Calculated properties

Task: estimate the r²SCAN ΔSCF result for an O atom (neighbours Zn at 1.95 Å (which has 4 O), Ga at 1.98 Å (5 O), Zn at 2.08 Å (4 O), In at 2.48 Å (6 O)) in amorphous In-Ga-Zn-O (In:Ga:Zn = 1:1:2) (defect-free, melt-quenched sample 6) (remark: not checked against measurements; a learned potential made the glass).
Answer: O 1s chemical shift in binding energy, referenced to the average of all O sites in the defect-free film -0.34 eV